Computed values

When an O atom (bonded to 4 In; 3.48 Å from the defect) at interstitial H (charge -1; as a hydroxyl; nearest metals In at 2.3 Å, In at 2.6 Å, In at 2.7 Å, In at 2.8 Å and In at 3.0 Å) in amorphous-phase In₂O₃ is calculated with r²SCAN (remark: such values missed their lab check; a learned potential made the glass; it may ionize in a larger cell; metals trap two of the electrons, and in HSE06 such forms are almost never as stable as charge +1; includes a lasting rearrangement of the glass), the ¹⁷O quadrupole coupling constant (C_Q) is -1.16 MHz and the electric field gradient asymmetry parameter is 0.49. We ran one-shot HSE06 on r²SCAN+rVV10 orbitals and geometries on a free-standing (1̄11) slab of monoclinic (P21/c) HfO₂ with 6 cation layers (bare, doped with 1 Al for Hf and 1 interstitial H per 44 Å² cell, dopants in the outermost cation layer) (remark: not checked against measurements; the k-mesh can miss a band edge) and found that its ionisation energy at the face closer to the dopants is 7.31 eV, its ionisation potential of the surface furthest from the dopants is 7.60 eV, its electron affinity of the surface near the dopants is 1.90 eV, its electron affinity (EA) at the face farther from the dopants is 2.20 eV and its calculated electronic band gap (counting any surface states) is 5.40 eV. When W at the (11-21)[1-100] symmetric tilt grain boundary in hcp Ru (substituting for Ru 3.2 Å from the boundary plane, one solute atom per 0.84 nm²) is calculated with r²SCAN (remark: this method missed its lab check), the dopant or impurity segregation energy, bulk Ru substitutional site as zero (negative if trapped) is -0.05 eV. We ran HSE06-D3//r²SCAN+rVV10 on In(NMe2)3 adsorbed on hydroxylated β-Ga2O3(010), with 5.8 terminal OH and 5.8 bridging OH per nm² (not dissociated, surface concentration 0.73E14 cm-2) (remark: not checked against measurements; counts from the monomer, though the vapour can be largely dimers; at best metastable, as a reacted form is lower in r2SCAN+rVV10; a bond of the surface opens) and found that its Ead (negative values indicate attraction to the surface) is -2.45 eV. When a pair of neutral As and Ba atoms in vacuum (vs. Ecm, classical scattering on the repulsive part of V(r), lowest state found) is calculated with scalar-relativistic PBE0 (remark: not checked against measurements), the elastic momentum-transfer cross section Qm at 100 eV is 5.29 Å², the elastic momentum-transfer cross section Qm at 300 eV is 3.24 Å², the elastic momentum-transfer cross section Qm at 1000 eV is 1.76 Å² and the elastic momentum-transfer cross section Qm at 3000 eV is 0.921 Å². We ran PBE0-D3(BJ)//ωB97X-D3(BJ) on the gas-phase dissociative ionization e⁻ + SiCl3(O2CH) → SiCl2(O2CH)⁺ + Cl + 2 e⁻ (remark: not checked against measurements) and found that its thermochemical threshold at 0 K is 11.41 eV. We ran RPA+rSE@PBEsol//r²SCAN+rVV10 on H₂O on the 2×1 reconstructed Si(100) surface terminated by one Cl per dimer atom (not dissociated, surface concentration 0.85E14 cm-2) (remark: not checked against measurements) and found that its Ead (negative values indicate attraction to the surface) is -0.43 eV. When the gas-phase ion-pair dissociation e⁻ + MoO₂Cl(OH) → MoOCl(OH)⁺ + O⁻ + e⁻ is calculated with ωB97M-V//ωB97X-D3(BJ) (remark: not checked against measurements), the thermochemical threshold at 0 K is 13.24 eV. When P(CH₃)₃ adlayer on the Cu(111) surface (slab cell with a surface area of 0.9 nm²) is calculated with rev-vdW-DF2, the work function of the adsorbate-covered surface at 1.1 per nm² is 3.71 eV, the adsorbate Bader charge, averaged over the adlayer, at 1.1 adsorbates/nm² is 0.21 e, the work function of the adsorbate-covered surface at 2.2 per nm² is 3.01 eV, the adsorbate Bader charge, averaged over the adlayer, at 2.2 adsorbates/nm² is 0.14 e, the work function of the adsorbate-covered surface at 3.3 per nm² is 2.57 eV and the adsorbate Bader charge, averaged over the adlayer, at 3.3 adsorbates/nm² is 0.09 e. When hydrogen interstitial close to the amorphous ZrO₂/amorphous Al₂O₃ interface (5.8 Å from interface 2 in a-ZrO₂, bonded to 1 O for q = +1 and to 2 Zr for q = -1) is calculated with TASK (remark: one site in one model; a metastable level in HSE06; the glass itself may hold the carrier; the H stays a proton, with its electrons on the stack's own atoms; the same calculation in HSE06 missed its lab check), the (+1/0) charge transition level above the VBM of amorphous ZrO₂ is 4.13 eV. When a Zn atom (neighbours O at 1.93, 1.98, 2.01 and 2.04 Å; nearest metal Zn at 3.02 Å; 3.02 Å from the defect) at interstitial H (charge +1; as a hydroxyl; nearest metals Ga at 2.4 Å, In at 2.4 Å, In at 2.7 Å, Zn at 2.8 Å and Zn at 3.0 Å) in amorphous In-Ga-Zn oxide (In:Ga:Zn = 2:1:2) is calculated with LAK ΔSCF on r²SCAN geometries (remark: not checked against measurements; a learned potential made the glass; without the cell's charged background, about 0.2 eV higher per unit of positive charge), the Zn 2p core-level binding energy shift relative to the Zn average in the defect-free film is -0.09 eV. When interstitial O in a stack of amorphous Al2O3 between Pt(111) electrodes (1.5 Å from the electrode's outer plane at interface 2, 9.9×10¹³ per cm²) is calculated with r²SCAN (remark: one site in one model; includes a wider rearrangement of the stack; not checked against measurements), the formation energy with EF at the electrode Fermi level, relative to O₂ molecules is -1.33 eV. We ran HSE on oxygen-site tellurium in baddeleyite (ZrO₂) (lowest-energy configuration for each charge state) (remark: not checked against measurements) and found that its relaxation volume of the defect with charge +2, electron chemical potential at the VBM is 18.6 Å3, its V_rel (q = +2, EF = CBM) is 17.5 Å3, its slope of defect formation energy vs. (001) biaxial tensile strain, charge state +2, Fermi level at VBM is -288 meV/% and its ∂E_form/∂ε for [100] uniaxial loading with free lateral relaxation, tensile strain positive, charge +2, Fermi energy at the VBM is -129 meV/%. We ran LAK on r²SCAN geometries on an O vacancy holding one H (charge 0; as H on metal; the missing O was bonded to 1 In and 2 Ga; nearest metals Ga at 1.8 Å, In at 2.1 Å, Ga at 2.7 Å, Ga at 3.5 Å and Ga at 3.6 Å) in amorphous In-Ga-O with In:Ga = 1:5 (remark: not checked against measurements; a learned potential made the glass; it may ionize in a larger cell; this form is never the stable one in HSE06) and found that its square root of the second central moment of the full EPR spectrum due to In, Ga and H hyperfine interactions is 532.9 mT, its second-moment width √M2 of the full In, Ga and H ESR hyperfine envelope omitting the nucleus with the largest share of M2 is 32.9 mT and its normalized participation ratio of the spin density (~180-atom cell) is 0.043. We ran CCSD(T)//ωB97X-D3(BJ) on the gas-phase dissociation TiEtCl → TiEt + Cl (remark: not checked against measurements) and found that its bond cleavage energy at 0 K is 5.16 eV. When a free-standing (001) film of 3 cation layers cut from θ (C2/m) Al2O3 (indexed on a 11.8 × 2.9 × 5.6 Å cell, bare) is calculated with r²SCAN+rVV10 (remark: the same calculation in HSE06 missed its lab check; the k-mesh can miss a band edge), the bulk-based ionization potential (IP) of the surface with higher E_vac is 8.36 eV and the ionisation energy I from bulk Ev at the face with lower E_vac is 7.72 eV.